DFT results

BiIn$_4$Te$_3$ (space group I4/mmm) by the bands' velocities (r2SCAN, with PBEsol's spin-orbit correction) -> plasma energy ħω_p calculated with r2SCAN, including any SOC shift 5.62 eV
Sc$_5$SbSe$_5$ (space group C2/m) by the bands' velocities (r2SCAN, with PBEsol's spin-orbit correction) -> plasma energy ħω_p calculated with r2SCAN, including any SOC shift 3.30 eV
Hf$_4$N$_5$ (space group I4/m) by the bands' velocities (r2SCAN, with PBEsol's spin-orbit correction) -> plasma energy ħω_p calculated with r2SCAN, including any SOC shift 3.71 eV
BaMg$_2$Pb$_2$ (space group P4/nmm), spin-orbit: if heavy by the bands' velocities (r2SCAN, with PBEsol's spin-orbit correction) -> plasma energy ħω_p calculated with r2SCAN, including any SOC shift 3.43 eV
TaNi5Zn2 (space group P4/mmm), spin-orbit: if heavy by the bands' velocities (r2SCAN, with PBEsol's spin-orbit correction) -> plasma energy ħω_p calculated with r2SCAN, including any SOC shift 2.91 eV
ReIr (space group P-6m2) by the bands' velocities (r2SCAN, with PBEsol's spin-orbit correction) -> plasma energy ħω_p calculated with r2SCAN, including any SOC shift 7.31 eV